Computed values

r2SCAN + spin-orbit coupling run on Ni2RhCu (P4/mmm) finished: MAE/V = 0.91 MJ/m³, magnetocrystalline anisotropy energy = 0.089 meV per magnetic atom, anisotropy field Ba = 4.1 T, κ (magnetic hardness) = 1.91, theoretical maximum energy product = 63 kJ/m³
r2SCAN+rVV10 run on Ba4AgAl (P4/mmm) finished: Ag quadrupolar asymmetry parameter ηQ = 0.00, Al quadrupolar asymmetry parameter ηQ = 0.00